Simulation summary

hydroxylated monoclinic HfO2(-111), with 2.3 terminal OH and 2.3 bridging OH per nm², reaction O-H* + Sb(OEt)3 → O-Sb(OEt)2* + EtOH (first ligand exchange), 1.31 nm² cell by r2SCAN+rVV10 (remark: other bonds change too) => d(Sb-O) of the new bond, product 1.94 angstrom